CoSnO3 in R-3 by LDA → average DOS within approximately ±0.2 eV of the Fermi level 0.866 states/eV per atom, spin polarization near E_F -99.87 %, highest spin magnetic moment among all atomic sites 2.550 Bohr magnetons
Y₂Ni₆B in #225 by r2SCAN → average DOS within approximately ±0.2 eV of the Fermi level 0.687 states/eV per atom
ZrIrCuIn in #216 by optB88-vdW → average DOS within approximately ±0.2 eV of the Fermi level 0.731 states/eV per atom, mean magnitude of the group velocity on the Fermi surface 3.625 10⁵ m/s
NaScO2 in R-3m, at 12 GPa by MGGAC → average DOS within approximately ±0.2 eV of the Fermi level 0.709 states/eV per atom, mean magnitude of the group velocity on the Fermi surface 1.927 10⁵ m/s